Relaxed structures from a DFT study of Mn substituting for Al at the coincidence interface of RuAl(110) with Si-terminated 3C-SiC(111)

They can include metastable forms and reference structures, such as a clean host or a free molecule. Learned potentials proposed many of the starting structures, and made any amorphous part.

A periodic cell (Al77C80MnRu78Si80, net moment 2.7 μB), relaxed in r2SCAN with the first 66 atoms held:
316
Lattice="-8.9482 8.4365 0 -5.9655 -12.6547 0 -0.5415 -0.1772 22.9711" pbc="T T T"
Si -8.289 -10.577 20.204
Si -5.266 -9.76 20.234
Si -10.53 -8.459 20.198
Si -4.512 -6.818 20.2
Si -12.781 -6.377 20.186
Si -9.772 -5.571 20.23
Si -6.78 -4.674 20.187
Si -14.988 -4.277 20.176
Si -3.815 -3.89 20.176
Si -11.979 -3.455 20.225
Si -9.026 -2.583 20.207
Si -6.049 -1.75 20.206
Si -3.044 -0.958 20.249
Si -11.249 -0.465 20.199
Si -8.294 0.38 20.213
Si -5.274 1.254 20.211
Si -10.504 2.497 20.154
Si -7.533 3.328 20.23
Si -9.776 5.386 20.202
Si -7.515 -7.658 20.253
C -7.003 -9.369 20.807
C -9.242 -7.257 20.842
C -3.278 -5.556 20.793
C -11.516 -5.171 20.834
C -8.513 -4.281 20.769
C -5.529 -3.414 20.829
C -2.553 -2.675 20.818
C -10.742 -2.168 20.755
C -12.961 -0.067 20.777
C -10.011 0.809 20.804
C -7.011 1.589 20.839
C -9.258 3.713 20.79
C -6.299 4.602 20.774
C -8.579 6.693 20.828
C -6.235 -6.356 20.936
C -13.73 -3.068 20.883
C -7.768 -1.312 20.882
C -4.812 -0.457 20.858
C -1.851 0.372 20.894
C -4.04 2.533 20.858
Ru -6.372 -0.106 22.499
Ru -6.388 -4.475 22.636
Ru -15.377 -4.432 22.608
Ru -3.488 -0.151 22.619
Ru -9.481 -8.559 22.699
Ru -6.478 -8.618 22.744
Ru -3.326 -4.41 22.695
Ru -9.369 -4.341 22.678
Ru -9.439 -0.077 22.74
Al -11.008 1.851 22.734
Al -10.937 -6.439 22.801
Ru -12.351 -4.352 22.76
Al -4.968 -2.362 22.795
Al -2.024 -2.256 22.817
Al -10.909 -2.214 22.808
Al -7.884 -2.237 22.832
Al -7.847 1.945 22.787
Ru -6.439 4.141 22.818
Al -7.944 6.161 22.79
Al -7.885 -10.7 22.891
Al -7.975 -6.51 22.857
Al -4.991 -6.472 22.894
Al -13.923 -2.303 22.874
Ru -12.575 -0.149 22.872
Al -4.851 2.02 22.853
Ru -9.382 3.953 22.886
Al -7.369 -4.184 1.831
Al -4.388 -4.203 1.837
Ru -5.879 -2.085 1.836
Ru -8.899 2.182 1.822
Ru -8.884 6.324 1.838
Ru -5.903 -10.545 1.909
Al -10.321 -8.409 1.906
Al -7.413 -8.409 1.865
Ru -11.859 -6.3 1.899
Ru -8.897 -6.269 1.89
Ru -5.916 -6.303 1.932
Al -13.359 -4.201 1.903
Al -10.402 -4.168 1.912
Ru -11.871 -2.057 1.886
Ru -8.865 -2.084 1.856
Ru -2.933 -2.063 1.863
Al -10.33 0.022 1.906
Al -7.374 0.029 1.86
Al -4.42 0.02 1.851
Al -1.396 0.002 1.889
Ru -11.865 2.105 1.905
Ru -5.878 2.128 1.854
Ru -2.896 2.097 1.902
Al -4.475 -8.418 1.988
Al -10.453 4.256 1.955
Al -7.349 4.25 1.99
Al -7.381 -10.54 4.018
Ru -8.865 -8.42 3.989
Ru -5.922 -8.428 4.028
Al -10.374 -6.301 4.012
Al -7.394 -6.301 4.016
Al -4.404 -6.313 4.042
Ru -14.845 -4.205 4.002
Ru -11.877 -4.191 4.003
Ru -8.871 -4.186 3.97
Ru -5.887 -4.19 3.963
Ru -2.942 -4.196 4.007
Al -13.357 -2.084 4.027
Al -10.366 -2.077 3.978
Al -7.382 -2.077 3.983
Al -4.396 -2.081 4.005
Al -1.425 -2.091 4.003
Ru -11.859 0.027 4.023
Ru -8.874 0.04 3.976
Ru -5.895 0.022 3.959
Ru -2.909 0.011 3.987
Al -10.371 2.136 4.017
Al -7.409 2.138 3.98
Al -4.403 2.124 4.004
Ru -8.9 4.241 4.002
Ru -5.878 4.237 4
Al -7.404 6.341 3.999
Al -10.364 -8.419 6.078
Al -7.382 -8.426 6.11
Al -4.41 -8.41 6.123
Ru -11.882 -6.292 6.11
Ru -8.865 -6.303 6.103
Al -13.368 -4.183 6.112
Al -10.371 -4.191 6.056
Al -7.387 -4.188 6.056
Al -4.405 -4.203 6.114
Ru -11.864 -2.068 6.142
Ru -8.901 -2.077 6.09
Ru -5.886 -2.095 6.098
Al -10.37 0.038 6.104
Al -7.391 0.023 6.074
Al -4.397 0.013 6.069
Al -1.417 0.014 6.114
Ru -8.889 2.148 6.143
Ru -5.918 2.129 6.084
Ru -2.898 2.107 6.107
Al -10.382 4.241 6.119
Al -7.4 4.245 6.069
Ru -5.88 -10.524 6.168
Ru -5.904 -6.313 6.152
Ru -2.897 -2.095 6.154
Ru -11.857 2.143 6.163
Ru -8.89 6.348 6.152
Ru -8.898 -4.197 8.136
Al -7.406 -2.084 8.129
Al -4.435 2.124 8.108
Al -7.384 -10.55 8.236
Ru -8.866 -8.435 8.167
Al -10.344 -6.327 8.153
Ru -14.846 -4.218 8.24
Ru -11.843 -4.182 8.171
Ru -5.933 -4.241 8.195
Al -4.395 -2.132 8.236
Al -10.389 -2.045 8.232
Ru -5.867 -0.001 8.152
Ru -2.924 -0.031 8.241
Ru -11.88 0.076 8.248
Ru -8.882 0.056 8.198
Al -7.366 2.133 8.241
Ru -8.861 4.266 8.236
Ru -5.925 4.261 8.154
Ru -5.892 -8.393 8.251
Al -7.424 -6.318 8.277
Al -4.42 -6.297 8.298
Ru -2.902 -4.193 8.275
Mn -13.324 -2.074 8.279
Al -1.423 -2.103 8.345
Al -10.348 2.16 8.322
Al -7.394 6.378 8.285
Al -10.399 -8.422 10.104
Al -7.431 -8.501 10.199
Al -7.516 -4.203 10.18
Al -4.512 -4.203 10.159
Al -13.248 -4.116 10.186
Al -10.305 -4.089 10.198
Al -7.286 0.045 10.187
Al -10.387 0.085 10.236
Al -10.252 4.212 10.229
Al -7.346 4.266 10.206
Al -4.425 -8.437 10.285
Ru -11.806 -6.299 10.344
Ru -5.984 -2.113 10.257
Ru -8.84 -2.047 10.292
Al -4.442 -0.126 10.276
Al -1.48 0.038 10.256
Ru -5.726 2.092 10.328
Ru -2.981 2.096 10.327
Ru -5.88 -10.546 10.365
Ru -9.041 -6.305 10.376
Ru -11.803 -2.054 10.454
Ru -8.767 2.084 10.532
Ru -11.961 2.218 10.643
Ru -6.074 -6.288 10.815
Ru -8.813 6.533 10.777
Ru -2.892 -2.298 10.85
Si -10.402 2.405 12.531
Si -8.303 -10.538 12.6
Si -5.364 -9.77 12.587
Si -4.509 -6.826 12.606
Si -12.737 -6.386 12.554
Si -9.751 -5.511 12.579
Si -15.009 -4.191 12.62
Si -3.855 -3.78 12.649
Si -12.002 -3.299 12.62
Si -9.042 -2.539 12.623
Si -6.073 -1.655 12.576
Si -11.32 -0.583 12.637
Si -5.358 1.326 12.623
Si -7.615 3.245 12.614
Si -10.572 -8.497 12.67
Si -7.593 -7.577 12.652
Si -6.788 -4.628 12.675
Si -3.123 -0.775 12.702
Si -8.337 0.479 12.654
Si -9.812 5.433 12.666
C -3.281 -5.508 13.132
C -6.286 -6.351 13.202
C -11.513 -5.064 13.196
C -2.589 -2.52 13.214
C -8.527 6.72 13.171
C -7.074 -9.276 13.283
C -9.32 -7.21 13.289
C -8.526 -4.24 13.284
C -5.557 -3.369 13.289
C -13.753 -2.988 13.31
C -7.796 -1.25 13.27
C -4.844 -0.387 13.289
C -13.044 -0.074 13.273
C -1.824 0.423 13.288
C -10.08 0.742 13.308
C -4.067 2.51 13.343
C -9.321 3.759 13.297
C -6.351 4.574 13.251
C -10.734 -2.172 13.404
C -7.064 1.649 13.385
Si -3.3 -5.54 15.104
Si -11.521 -5.093 15.123
Si -6.321 4.59 15.15
Si -8.541 6.705 15.132
Si -7.062 -9.298 15.171
Si -9.295 -7.21 15.181
Si -6.289 -6.37 15.153
Si -8.535 -4.247 15.168
Si -5.562 -3.393 15.167
Si -13.763 -2.987 15.178
Si -2.598 -2.549 15.16
Si -10.763 -2.157 15.23
Si -7.798 -1.278 15.166
Si -4.829 -0.419 15.175
Si -13.025 -0.058 15.16
Si -1.83 0.407 15.177
Si -10.046 0.776 15.177
Si -7.054 1.656 15.219
Si -4.064 2.507 15.208
Si -9.304 3.752 15.167
C -5.038 -5.107 15.735
C -11.044 4.184 15.749
C -6.549 -10.995 15.798
C -8.779 -8.887 15.83
C -5.8 -8.054 15.792
C -11.037 -6.787 15.769
C -8.024 -5.95 15.776
C -13.266 -4.695 15.762
C -10.269 -3.861 15.818
C -7.286 -2.983 15.793
C -4.314 -2.127 15.783
C -12.513 -1.738 15.814
C -1.33 -1.308 15.76
C -9.519 -0.89 15.83
C -6.548 -0.035 15.833
C -3.558 0.807 15.821
C -11.781 1.218 15.767
C -8.805 2.062 15.801
C -5.803 2.921 15.82
C -8.053 5.017 15.771
Si -6.546 -10.998 17.685
Si -8.778 -8.886 17.712
Si -5.792 -8.065 17.697
Si -11.031 -6.793 17.672
Si -8.025 -5.958 17.686
Si -5.043 -5.116 17.651
Si -13.26 -4.691 17.666
Si -10.27 -3.855 17.704
Si -7.287 -2.991 17.682
Si -4.311 -2.148 17.684
Si -12.505 -1.737 17.696
Si -1.33 -1.321 17.679
Si -9.52 -0.886 17.697
Si -6.544 -0.033 17.709
Si -3.559 0.805 17.706
Si -11.769 1.211 17.665
Si -8.785 2.058 17.683
Si -5.797 2.924 17.695
Si -11.034 4.17 17.658
Si -8.045 5.005 17.675
C -8.276 -10.593 18.324
C -5.286 -9.767 18.321
C -10.516 -8.471 18.303
C -7.51 -7.632 18.34
C -4.549 -6.797 18.3
C -12.775 -6.378 18.292
C -9.768 -5.551 18.319
C -6.77 -4.695 18.287
C -15.005 -4.265 18.29
C -3.815 -3.847 18.276
C -12.016 -3.442 18.312
C -9.008 -2.582 18.314
C -6.037 -1.731 18.321
C -3.063 -0.898 18.335
C -11.255 -0.471 18.292
C -8.276 0.371 18.324
C -5.285 1.232 18.327
C -10.525 2.476 18.271
C -7.533 3.311 18.312
C -9.779 5.423 18.288

A periodic cell (Al77C80MnRu78Si80, net moment 2.7 μB), relaxed in r2SCAN with the first 66 atoms held:
316
Lattice="-8.9482 8.4365 0 -5.9655 -12.6547 0 -0.5415 -0.1772 22.9711" pbc="T T T"
Si -8.289 -10.577 20.204
Si -5.266 -9.76 20.234
Si -10.53 -8.459 20.198
Si -4.512 -6.818 20.2
Si -12.781 -6.377 20.186
Si -9.772 -5.571 20.23
Si -6.78 -4.674 20.187
Si -14.988 -4.277 20.176
Si -3.815 -3.89 20.176
Si -11.979 -3.455 20.225
Si -9.026 -2.583 20.207
Si -6.049 -1.75 20.206
Si -3.044 -0.958 20.249
Si -11.249 -0.465 20.199
Si -8.294 0.38 20.213
Si -5.274 1.254 20.211
Si -10.504 2.497 20.154
Si -7.533 3.328 20.23
Si -9.776 5.386 20.202
Si -7.515 -7.658 20.253
C -7.003 -9.369 20.807
C -9.242 -7.257 20.842
C -3.278 -5.556 20.793
C -11.516 -5.171 20.834
C -8.513 -4.281 20.769
C -5.529 -3.414 20.829
C -2.553 -2.675 20.818
C -10.742 -2.168 20.755
C -12.961 -0.067 20.777
C -10.011 0.809 20.804
C -7.011 1.589 20.839
C -9.258 3.713 20.79
C -6.299 4.602 20.774
C -8.579 6.693 20.828
C -6.235 -6.356 20.936
C -13.73 -3.068 20.883
C -7.768 -1.312 20.882
C -4.812 -0.457 20.858
C -1.851 0.372 20.894
C -4.04 2.533 20.858
Ru -6.372 -0.106 22.499
Ru -6.388 -4.475 22.636
Ru -15.377 -4.432 22.608
Ru -3.488 -0.151 22.619
Ru -9.481 -8.559 22.699
Ru -6.478 -8.618 22.744
Ru -3.326 -4.41 22.695
Ru -9.369 -4.341 22.678
Ru -9.439 -0.077 22.74
Al -11.008 1.851 22.734
Al -10.937 -6.439 22.801
Ru -12.351 -4.352 22.76
Al -4.968 -2.362 22.795
Al -2.024 -2.256 22.817
Al -10.909 -2.214 22.808
Al -7.884 -2.237 22.832
Al -7.847 1.945 22.787
Ru -6.439 4.141 22.818
Al -7.944 6.161 22.79
Al -7.885 -10.7 22.891
Al -7.975 -6.51 22.857
Al -4.991 -6.472 22.894
Al -13.923 -2.303 22.874
Ru -12.575 -0.149 22.872
Al -4.851 2.02 22.853
Ru -9.382 3.953 22.886
Al -7.369 -4.183 1.83
Al -4.389 -4.203 1.837
Ru -5.879 -2.084 1.836
Ru -8.9 2.181 1.822
Ru -8.885 6.325 1.838
Ru -5.903 -10.544 1.908
Al -10.32 -8.41 1.907
Al -7.414 -8.409 1.867
Ru -11.858 -6.302 1.897
Ru -8.896 -6.271 1.891
Ru -5.917 -6.303 1.932
Al -13.359 -4.201 1.901
Al -10.401 -4.169 1.911
Ru -11.869 -2.057 1.886
Ru -8.868 -2.084 1.859
Ru -2.932 -2.061 1.865
Al -10.331 0.022 1.905
Al -7.374 0.029 1.859
Al -4.42 0.021 1.851
Al -1.397 0.003 1.89
Ru -11.866 2.106 1.905
Ru -5.88 2.129 1.851
Ru -2.894 2.098 1.904
Al -4.476 -8.418 1.986
Al -10.452 4.257 1.955
Al -7.352 4.25 1.989
Al -7.369 -10.539 4.026
Ru -8.864 -8.428 3.995
Ru -5.92 -8.426 4.028
Al -10.369 -6.304 4.012
Al -7.397 -6.301 4.017
Al -4.407 -6.31 4.042
Ru -14.844 -4.205 4
Ru -11.876 -4.198 3.998
Ru -8.872 -4.185 3.969
Ru -5.888 -4.188 3.962
Ru -2.944 -4.194 4.006
Al -13.349 -2.083 4.019
Al -10.38 -2.076 3.994
Al -7.383 -2.077 3.984
Al -4.396 -2.079 4.005
Al -1.427 -2.09 4.003
Ru -11.861 0.034 4.018
Ru -8.876 0.039 3.976
Ru -5.897 0.021 3.958
Ru -2.909 0.019 3.991
Al -10.37 2.138 4.015
Al -7.41 2.138 3.979
Al -4.414 2.126 3.991
Ru -8.901 4.242 4.003
Ru -5.882 4.238 3.997
Al -7.407 6.342 3.996
Al -10.37 -8.417 6.074
Al -7.378 -8.43 6.119
Al -4.41 -8.407 6.12
Ru -11.886 -6.297 6.099
Ru -8.865 -6.308 6.11
Al -13.372 -4.189 6.105
Al -10.369 -4.192 6.055
Al -7.387 -4.191 6.054
Al -4.405 -4.197 6.114
Ru -11.87 -2.071 6.142
Ru -8.898 -2.076 6.091
Ru -5.887 -2.095 6.097
Al -10.376 0.036 6.104
Al -7.389 0.026 6.075
Al -4.402 0.015 6.066
Al -1.416 0.019 6.115
Ru -8.893 2.148 6.143
Ru -5.915 2.128 6.082
Ru -2.897 2.112 6.11
Al -10.384 4.247 6.118
Al -7.401 4.24 6.07
Ru -5.896 -10.527 6.168
Ru -5.901 -6.312 6.154
Ru -2.899 -2.086 6.16
Ru -11.859 2.15 6.156
Ru -8.887 6.347 6.152
Al -10.365 -6.3 8.15
Ru -8.891 -4.197 8.136
Al -7.407 -2.084 8.125
Al -4.427 2.125 8.106
Ru -8.877 -8.436 8.163
Ru -14.854 -4.215 8.238
Ru -11.847 -4.188 8.166
Ru -5.935 -4.243 8.194
Al -4.403 -2.141 8.237
Al -10.383 -2.044 8.239
Ru -5.859 -0.003 8.153
Ru -2.926 -0.017 8.23
Ru -11.88 0.094 8.248
Ru -8.878 0.054 8.197
Al -7.369 2.133 8.236
Ru -8.864 4.266 8.235
Ru -5.921 4.259 8.153
Mn -7.403 -10.546 8.26
Ru -5.902 -8.398 8.258
Al -7.418 -6.331 8.28
Al -4.412 -6.286 8.299
Ru -2.9 -4.187 8.277
Al -13.328 -2.068 8.274
Al -1.413 -2.09 8.346
Al -10.357 2.154 8.323
Al -7.389 6.368 8.284
Al -10.405 -8.411 10.104
Al -7.438 -8.51 10.199
Al -7.516 -4.211 10.182
Al -4.515 -4.205 10.161
Al -13.243 -4.126 10.184
Al -10.311 -4.076 10.193
Al -10.389 0.077 10.233
Al -7.281 0.053 10.184
Al -10.253 4.21 10.229
Al -7.348 4.264 10.204
Al -4.425 -8.435 10.289
Ru -11.809 -6.298 10.349
Ru -5.987 -2.114 10.256
Ru -8.824 -2.046 10.297
Al -4.441 -0.135 10.277
Al -1.486 0.054 10.253
Ru -5.722 2.092 10.318
Ru -3.005 2.107 10.35
Ru -5.874 -10.556 10.364
Ru -9.051 -6.297 10.368
Ru -11.817 -2.053 10.454
Ru -8.768 2.082 10.535
Ru -11.965 2.216 10.644
Ru -6.082 -6.298 10.824
Ru -8.82 6.532 10.769
Ru -2.896 -2.3 10.854
Si -10.401 2.405 12.531
Si -8.291 -10.539 12.607
Si -5.367 -9.769 12.59
Si -4.508 -6.828 12.61
Si -12.738 -6.387 12.555
Si -9.751 -5.51 12.575
Si -15.008 -4.191 12.618
Si -12.001 -3.297 12.617
Si -9.044 -2.539 12.625
Si -6.073 -1.656 12.576
Si -11.32 -0.584 12.637
Si -5.355 1.325 12.618
Si -7.617 3.245 12.612
Si -10.571 -8.5 12.667
Si -7.588 -7.582 12.656
Si -6.788 -4.628 12.677
Si -3.854 -3.781 12.651
Si -3.121 -0.775 12.703
Si -8.337 0.479 12.653
Si -9.81 5.433 12.665
C -3.28 -5.508 13.133
C -6.285 -6.351 13.204
C -11.512 -5.064 13.193
C -2.587 -2.52 13.214
C -6.35 4.571 13.248
C -8.525 6.72 13.17
C -7.07 -9.275 13.293
C -9.317 -7.211 13.283
C -8.526 -4.241 13.284
C -5.556 -3.37 13.289
C -13.752 -2.989 13.311
C -7.795 -1.25 13.269
C -4.843 -0.388 13.288
C -13.043 -0.075 13.276
C -1.821 0.421 13.291
C -10.08 0.741 13.308
C -4.063 2.508 13.34
C -9.321 3.76 13.298
C -10.734 -2.172 13.405
C -7.062 1.648 13.382
Si -3.299 -5.54 15.105
Si -11.52 -5.093 15.121
Si -6.32 4.589 15.148
Si -8.54 6.705 15.132
Si -7.061 -9.298 15.176
Si -9.294 -7.21 15.178
Si -6.288 -6.37 15.155
Si -8.535 -4.248 15.168
Si -5.561 -3.393 15.168
Si -13.762 -2.988 15.178
Si -2.597 -2.549 15.161
Si -10.762 -2.157 15.23
Si -7.798 -1.279 15.166
Si -4.829 -0.419 15.174
Si -13.025 -0.059 15.162
Si -1.828 0.406 15.178
Si -10.045 0.776 15.177
Si -7.053 1.655 15.217
Si -4.061 2.505 15.207
Si -9.303 3.752 15.167
C -5.037 -5.107 15.736
C -11.044 4.184 15.749
C -6.548 -10.996 15.8
C -8.779 -8.887 15.83
C -5.799 -8.053 15.795
C -11.036 -6.787 15.767
C -8.023 -5.951 15.776
C -13.265 -4.695 15.762
C -10.269 -3.862 15.818
C -7.286 -2.983 15.793
C -4.314 -2.127 15.783
C -12.513 -1.738 15.815
C -1.329 -1.309 15.761
C -9.518 -0.89 15.831
C -6.547 -0.035 15.832
C -3.557 0.806 15.821
C -11.781 1.218 15.768
C -8.804 2.062 15.8
C -5.802 2.92 15.819
C -8.052 5.017 15.771
Si -6.545 -10.998 17.686
Si -8.778 -8.886 17.712
Si -5.791 -8.064 17.699
Si -11.03 -6.793 17.671
Si -8.025 -5.958 17.686
Si -5.042 -5.117 17.652
Si -13.259 -4.692 17.665
Si -10.27 -3.855 17.704
Si -7.286 -2.991 17.681
Si -4.31 -2.148 17.684
Si -12.504 -1.737 17.697
Si -1.329 -1.321 17.68
Si -9.52 -0.886 17.697
Si -6.544 -0.033 17.709
Si -3.559 0.805 17.706
Si -11.769 1.211 17.665
Si -8.784 2.057 17.682
Si -5.796 2.923 17.694
Si -11.033 4.17 17.659
Si -8.044 5.005 17.675
C -8.276 -10.593 18.324
C -5.285 -9.767 18.322
C -10.516 -8.471 18.302
C -7.51 -7.632 18.34
C -4.549 -6.797 18.301
C -12.774 -6.379 18.291
C -9.767 -5.552 18.319
C -6.77 -4.695 18.286
C -15.004 -4.265 18.291
C -3.814 -3.847 18.276
C -12.016 -3.443 18.313
C -9.008 -2.582 18.314
C -6.037 -1.731 18.32
C -3.063 -0.898 18.335
C -11.254 -0.471 18.292
C -8.276 0.371 18.324
C -5.285 1.232 18.326
C -10.524 2.476 18.271
C -7.533 3.311 18.311
C -9.779 5.422 18.288
